Within rev-vdW-DF2, F* on Al/Rh-terminated RhAl(110) (the most weakly bound atom of an adsorbed layer of 10.6 F atoms/nm² (8 per cell), with the others left on the surface, most stable site) (remark: the layer reconstructs the surface, and other reconstructions may be lower; metastable, as a structure with another adatom moved lies lower) is found to have a maximal host-lattice displacement u_max produced jointly by all F atoms in the cell of 1.50 Å and a host-lattice strain energy per cell due to all F atoms of 4.63 eV. Within rev-vdW-DF2, atomic N on the Si-terminated MnP-type RhSi(011) surface (axes b < a < c, the most weakly bound atom of an adsorbed layer of 5.1 N atoms/nm² (4 per cell), with the others left on the surface, most stable site) (remark: metastable, as a structure with another adatom moved lies lower) is found to have a maximal host-lattice displacement u_max produced jointly by all N atoms in the cell of 1.01 Å and a host-lattice strain energy per cell due to all N atoms of 3.80 eV. the atomic S adsorbate on the W(110) slab (1.8 S atoms/nm², most stable site) was studied in rev-vdW-DF2, where its maximum relaxation distance of any host atom equals 0.07 Å and its host deformation energy equals 0.13 eV. Within rev-vdW-DF2, subsurface B_i beneath Ni/Si-terminated NiSi(010) (axes b < a < c, 1.7 B atoms/nm², most stable site 2.15 to 4.3 Å deep) is found to have a maximum relaxation distance of any host atom of 0.30 Å and a host deformation energy of 0.70 eV. Within rev-vdW-DF2, atomic H on the Si-terminated hexagonal MoSi2(10-11) surface (the most weakly bound atom of an adsorbed layer of 9.8 H atoms/nm² (7 per cell), with the others left on the surface, most stable site) is found to have a maximal host-lattice displacement u_max produced jointly by all H atoms in the cell of 0.34 Å and a host-lattice strain energy per cell due to all H atoms of 0.89 eV. Within rev-vdW-DF2, the activated complex for nitrogen diffusion into the (100) face of CoSi terminated by cobalt and silicon (1.3 N atoms/nm², between its most stable site on the surface and that up to 2.15 Å deep) is found to have a maximum relaxation distance of any host atom of 0.51 Å and a host deformation energy of 1.93 eV. atomic O on the Al/Ru-terminated RuAl(110) surface (the most weakly bound atom of an adsorbed layer of 10.5 O atoms/nm² (8 per cell), with the others left on the surface, most stable site) was studied in rev-vdW-DF2, where its maximal host-lattice displacement u_max produced jointly by all O atoms in the cell equals 0.38 Å and its host-lattice strain energy per cell due to all O atoms equals 0.94 eV. Within rev-vdW-DF2, subsurface interstitial B under the Si/Ti-terminated Ti5Si3(0001) surface (2.1 B atoms/nm², most stable site up to 2.15 Å deep) is found to have a maximum relaxation distance of any host atom of 0.09 Å and a host deformation energy of 0.08 eV. the atomic F adsorbate on the Ru(101̄0) slab (the most weakly bound atom of an adsorbed layer of 10.1 F atoms/nm² (7 per cell), with the others left on the surface, most stable site) was studied in rev-vdW-DF2, where its maximal host-lattice displacement u_max produced jointly by all F atoms in the cell equals 0.17 Å and its host-lattice strain energy per cell due to all F atoms equals 0.52 eV. Within rev-vdW-DF2, the transition state for diffusion of B into the Sc-terminated ScSi(010) surface (axes c < a < b, 1.7 B atoms/nm², between its most stable site up to 2.15 Å deep and that 2.15 to 4.3 Å deep) (remark: run without spin, though it may be magnetic; the saddle leads to a state with a displaced host atom) is found to have a maximum relaxation distance of any host atom of 0.38 Å and a host deformation energy of 0.84 eV. Within rev-vdW-DF2, H in a subsurface interstitial site of stepped Ir(211) (the most weakly bound atom of an adsorbed layer of 15.1 H atoms/nm² (11 per cell), with the others left on the surface, most stable site up to 2.15 Å deep) is found to have a maximal host-lattice displacement u_max produced jointly by all H atoms in the cell of 0.17 Å and a host-lattice strain energy per cell due to all H atoms of 0.47 eV. the activated complex for hydrogen diffusion into the (111) face of molybdenum (1.9 H atoms/nm², between its most stable site on the surface and that up to 2.15 Å deep) was studied in rev-vdW-DF2 (remark: run without spin, though it may be magnetic), where its maximum relaxation distance of any host atom equals 0.21 Å and its host deformation energy equals 0.37 eV. Within rev-vdW-DF2, atomic O on the Si-terminated NbSi2(10-12) surface (the most weakly bound atom of an adsorbed layer of 9.8 O atoms/nm² (10 per cell), with the others left on the surface, most stable site) (remark: the layer reconstructs the surface, and other reconstructions may be lower; metastable, as a structure with one of the layer's atoms under the surface lies lower) is found to have a maximal host-lattice displacement u_max produced jointly by all O atoms in the cell of 1.23 Å and a host-lattice strain energy per cell due to all O atoms of 4.41 eV. the transition state for diffusion of H into the Pd(111) surface (the most weakly bound atom of an adsorbed layer of 10.1 H atoms/nm² (6 per cell), with the others left on the surface, between its most stable site up to 2.15 Å deep and that 2.15 to 4.3 Å deep) was studied in rev-vdW-DF2, where its maximal host-lattice displacement u_max produced jointly by all H atoms in the cell equals 0.11 Å and its host-lattice strain energy per cell due to all H atoms equals 0.25 eV. Within rev-vdW-DF2, Si-terminated C49-TiSi₂(021) with subsurface interstitial H (axes a < c < b, 1.2 H atoms/nm², most stable site 2.37 to 4.73 Å deep) (remark: the real surface would probably be partly covered by its own adatoms) is found to have a maximum relaxation distance of any host atom of 0.19 Å and a host deformation energy of 0.19 eV. the transition state for B penetration into the Al-terminated Al₃Ti(110) surface (1.4 B atoms/nm², between its most stable site up to 2.15 Å deep and that 2.15 to 5 Å deep) was studied in rev-vdW-DF2, where its maximum relaxation distance of any host atom equals 0.71 Å and its host deformation energy equals 1.38 eV. Within rev-vdW-DF2, F in a subsurface interstitial site of stepped Rh(211) (1.4 F atoms/nm², most stable site 2.15 to 4.3 Å deep) (remark: metastable, as a structure with a displaced host atom lies lower) is found to have a maximum relaxation distance of any host atom of 0.44 Å and a host deformation energy of 2.79 eV. N at a subsurface interstitial site of Si-terminated ZrSi₂(021) (axes c < a < b, the most weakly bound atom of an adsorbed layer of 4.9 N atoms/nm² (3 per cell), with the others left on the surface, most stable site up to 2.58 Å deep) was studied in rev-vdW-DF2, where its maximal host-lattice displacement u_max produced jointly by all N atoms in the cell equals 0.50 Å and its host-lattice strain energy per cell due to all N atoms equals 1.76 eV.